1. tetragonal RuBaAs (space group P4/nmm): GGA-PBEsol density of states within about 0.4 eV of the Fermi level 0.708 states/eV per atom, shear modulus (Hill average) 19.93 GPa, Young's modulus (Hill average) 49.13 GPa, elastic constant C11 108.0 GPa, elastic constant C12 24.77 GPa, elastic constant C13 12.81 GPa
2. orthorhombic Ru5V7 (space group Cmmm), (0 1 0)-oriented surface, 12.6 Å slab: GGA-PBEsol density of states within about 0.2 eV of the Fermi level 0.887 states/eV per atom
3. hexagonal NiLaSb (space group P63/mmc): PBEsol+DMFT largest lasting moment of a d shell in the paramagnet 0.050 μB, largest instantaneous moment of a d shell 0.966 μB, mass enhancement of the quasiparticles 1.151
4. ZrSHBr, neutral bromine-site vacancy (VBr) in a sheet, supercell size: 48 atoms: HISS (remark: doubtful) ionization energy 6.59 eV
5. orthorhombic IrNb8 (space group Fmmm), (0 0 1)-oriented surface, 13.7 Å slab: r²SCAN surface energy 2.54 J/m2
6. WSi2C3 (space group P3m1), P substituting for C (next to 4 Si), 1 in 12: HSE (remark: doubtful: it includes the strain energy of another functional's geometry) substitution energy 1.02 eV
7. orthorhombic BiGa4Au3Sr2 (space group C222), cadmium incorporated on the gold sublattice (CdAu) (5-fold site), 1 out of 9: r²SCAN substitution energy 1.06 eV
8. HfZr2Ti5N8 (space group R3m), C substituting for N (site 3 of 8), 4.17% C: HSE density of states within about 0.4 eV of the Fermi level 0.290 states/eV per atom
9. YbCuSb (space group Cmc21), As substituting for Sb, 1 in 8: GGA-PBEsol (remark: doubtful: the cells may differ in a second way, such as a distortion that only some of them made, so their differences needn't come from the stated change) density of states within about 0.4 eV of the Fermi level 4.257 states/eV per atom
10. In5AgMg4, slab model of the (110) surface, t ≈ 9 Å, outermost In atoms replaced with Sn: TM work function 3.95 eV
11. orthorhombic MoTiV2S8 (space group Pmm2), phosphorus incorporated on the sulfur sublattice (P(S)) (next to 2 Mo and 1 V), with 6.25% phosphorus: PBEsol+DMFT largest lasting moment of a d shell in the paramagnet 0.672 μB, largest instantaneous moment of a d shell 1.837 μB
12. rhombohedral In4ZnP4S (space group R3m): r²SCAN lattice constant a 4.127 Å, lattice constant c 50.18 Å, density 4.580 g/cm³, mean distance to the nearest neighbour 2.484 Å, shortest distance between two atoms 2.314 Å
13. Ba4Au2AsP (space group P2/m), S substituting for P, 1 in 4: HSE (remark: doubtful: it includes the strain energy of another functional's geometry) substitution energy -1.96 eV
14. tetragonal VBaO2H (space group P4/mmm), neutral interstitial oxygen (O(i)), supercell size: 30 atoms: r²SCAN largest shift of a host atom 0.987 Å
15. cubic AlWBa2O6 (space group Fm-3m), gallium incorporated on the aluminum sublattice (GaAl), 1 out of 4: r2SCAN+SOC substitution energy 2.99 eV
16. tetragonal Mn3MoTi2 (space group P4/mmm), (1 1 0)-oriented surface, 8.3 Å slab: GGA-PBEsol mean distance to the nearest neighbour 2.492 Å, distance between the film's outermost nuclei 6.338 Å, shortest distance between two atoms 2.418 Å